First-principles data

r2SCAN+rVV10 gives an As_S center (site 2 of 4) in TaMoS2Te2 (P3m1) (substitution level 1/12) a density of states within about 0.4 eV of the Fermi level of 0.441 states/eV per atom, a spin polarisation near the Fermi level of -8.29 %, a net spin moment of the cell of 4.61 μB and a largest spin moment on one atom of 0.397 μB.
BEEF-vdW predicts that a Ni_Ir center (site 1 of 2) in Y2Ir4RhB4 (Fmmm) (substitution level 1/12) has a density of states within about 0.4 eV of the Fermi level of 0.349 states/eV per atom.
hybrid DFT (HSE06) gives Bi substituting for Sb in Hf6IrSb2 (P31m) (1 in 6) a density of states within about 0.4 eV of the Fermi level of 0.441 states/eV per atom.
SOGGA predicts that NiPS (P21/c) has a density of states within about 0.4 eV of the Fermi level of 0.566 states/eV per atom.